First-principles data

Q: What does ωB97M-V//r2SCAN+rVV10 give for octafluorocyclobutane adsorbed on hydroxylated rutile SnO2(110), with 4.7 terminal OH and 4.7 bridging OH per nm² (molecular adsorption, coverage 0.78 nm⁻²) (remark: not checked against measurements; depends on the slab's thickness)?
A: The Ead (negative values indicate attraction to the surface) is -0.47 eV.